We ran PBEsol on Ba<sub>2</sub>CoAuN (space group P4/mmm) ((001) biaxial strain, ε = +0.5%) and found that its density of electronic states g(E) within roughly 0.2 eV on either side of the Fermi level is 0.461 states/eV per atom, its strain-induced change in total energy is 0.430 meV/atom and its average in-plane normal stress (+ tensile, − compressive) is 0.690 GPa.

When Sc<sub>2</sub>MnCdC (space group P4/mmm) is calculated with GAM, the density of electronic states g(E) within roughly 0.4 eV on either side of the Fermi level is 0.589 states/eV per atom and the largest on-site spin moment is 3.466 μ_B.

We ran vdW-DF2 on Ba<sub>2</sub>TiSnO<sub>6</sub> (space group P4/mmm) (ordering with P4/mmm symmetry, 33% of pairs unlike) and found that its calculated E<sub>gap</sub> is 1.89 eV.

When NiPt<sub>3</sub>Te<sub>4</sub> (space group Fmmm) ((001) biaxial strain, ε = +2%) is calculated with r2SCAN, the density of electronic states g(E) within roughly 0.2 eV on either side of the Fermi level is 0.132 states/eV per atom, the strain-induced change in total energy is 6.245 meV/atom and the average in-plane normal stress (+ tensile, − compressive) is 1.960 GPa.

When Rb<sub>2</sub>Pt<sub>3</sub>S<sub>4</sub> (space group Fmmm) ((001) biaxial strain, ε = -2%) is calculated with r2SCAN (remark: doubtful), the hole eff. mass (directional harmonic avg.) is 1.147 m0.

When PbCd<sub>3</sub>S<sub>4</sub> (space group Pm) is calculated with r2SCAN, the electron band mass is 0.31 m0.

We ran PBEsol on LiTiRhGe (space group F-43m) and found that its G<sub>VRH</sub> is 78.03 GPa, its Young's modulus (Voigt–Reuss–Hill average) is 200.8 GPa, its C11 is 212.8 GPa, its C12 is 128.7 GPa and its C44 is 117.9 GPa.

When Nb<sub>2</sub>GaCl<sub>6</sub> (space group C2/m) is calculated with r2SCAN+rVV10, the formation energy is -1.36 eV/atom.

We ran PET-OMat-S (machine-learned potential) on ZrPt<sub>6</sub>Ag (space group P4/mmm) and found that its formation energy is -0.55 eV/atom.

When Pd<sub>5</sub>Cu<sub>4</sub> (space group I4/mmm) ((100) biaxial strain, ε = +1%) is calculated with HSE06, the calculated E<sub>gap</sub> is 0.00 eV.

When Cr<sub>8</sub>Co (space group I4/mmm) is calculated with r2SCAN, the magnetic moment is 0.36 Bohr magnetons per atom.

When Mg2InSbO6 (space group R3) (+2% uniaxial strain along [0001]) is calculated with r2SCAN, the median optical transition energy E<sub>med</sub> is 9.733 eV, the strain-induced change in total energy is 2.923 meV/atom and the uniaxial tensile stress (negative in compression) is 4.478 GPa.

We ran MS-PBEl on Cs<sub>2</sub>KTiF<sub>6</sub> (space group Fm-3m) ((111) biaxial strain, ε = -0.75%) and found that its calculated E<sub>gap</sub> is 0.00 eV.

We ran HSE12 on BaMg<sub>2</sub>AsBi (space group Cm) (ordering with Cm symmetry, 61% of pairs unlike) and found that its calculated E<sub>gap</sub> is 1.54 eV.

When YAg<sub>2</sub>Al<sub>2</sub> (space group I4/mmm) is calculated with HSE06, the cell volume per atom is 20.2 Å^3/atom.

When InPbSb (space group Cm) is calculated with HSE06 (remark: doubtful: it includes the strain energy of another functional's geometry), the formation energy is 0.03 eV/atom.

We ran BEEF-vdW on Co<sub>3</sub>Ni<sub>3</sub>In<sub>2</sub> (space group R3m) and found that its formation energy is 0.12 eV/atom.

When Zr<sub>4</sub>MnCu (space group P4/mmm) is calculated with PBEsol, the formation energy is -0.07 eV/atom.

We ran r2SCAN on Ta2V2C3 (space group R3m) and found that its a-axis lattice constant is 3.022 Å, its length of lattice vector c is 29.53 Å, its ρ<sub>calc</sub> is 10.66 g cm⁻³ and its average nearest-neighbor distance ⟨d<sub>NN</sub>⟩ is 2.098 Å.

We ran PBEsol on In<sub>5</sub>N<sub>2</sub>Sb<sub>3</sub> (space group Imm2) and found that its formation energy is 0.13 eV/atom.

When Sc3Sn (space group Pm-3m) is calculated with HSE06, the density of electronic states g(E) within roughly 0.2 eV on either side of the Fermi level is 1.700 states/eV per atom and the ⟨v<sub>F</sub>⟩ is 2.552 10⁵ m/s.

When SrO<sub>2</sub> (space group C2/c) ([010]–[001] shear strain: +2.25%) is calculated with r2SCAN (remark: doubtful: the differences between the cells may be largely numerical noise or rounding), the hole eff. mass (directional harmonic avg.) is 1.830 m0.

When SrNiCoSn2 (space group P4/nmm) (-0.5% biaxial strain in the (001) plane) is calculated with CHGNet 0.3.0 (machine-learned potential), the strain-induced change in total energy is 0.279 meV/atom and the average in-plane normal stress (+ tensile, − compressive) is -0.429 GPa.

When CdSnCu<sub>2</sub>O<sub>4</sub> (space group Pmm2) is calculated with r2SCAN, the cell volume per atom is 15.1 Å^3/atom.

When CaCoGe (space group Pnma) (pressurized to 6 GPa) is calculated with HSE06, the cell volume per atom is 16.2 Å^3/atom.

We ran r2SCAN+D3(BJ) on ScSe3 (space group Cmcm) (+1.2% uniaxial strain along [010]) and found that its longest Sc bond length in the first coordination shell is 2.959 Å and its average strain perpendicular to the loading direction is -0.061 %.

When Ag2CuAl (space group P4/mmm) is calculated with PBEsol, the cell volume per atom is 14.9 Å^3/atom.

We ran rVV10 on C<sub>12</sub>H<sub>14</sub>N<sub>4</sub>O<sub>2</sub> (space group P2<sub>1</sub>/c) (remark: doubtful) and found that its hole eff. mass (directional harmonic avg.) is 6.624 m0.

We ran r2SCAN-L on Ga<sub>3</sub>In<sub>2</sub> (space group R-3m) and found that its density of electronic states g(E) within roughly 0.2 eV on either side of the Fermi level is 0.387 states/eV per atom.

We ran TASK on InSeI (space group P3m1) (in the unit cell of InSeBr) and found that its hole eff. mass (directional harmonic avg.) is 0.696 m0.

We ran PBEsol on Cu<sub>2</sub>ZnPbS<sub>4</sub> (space group P-42m) and found that its cell volume per atom is 20.2 Å^3/atom.

We ran r2SCAN on CuLi2IrH6 (space group P-3m1) and found that its cell volume per atom is 9.6 Å^3/atom.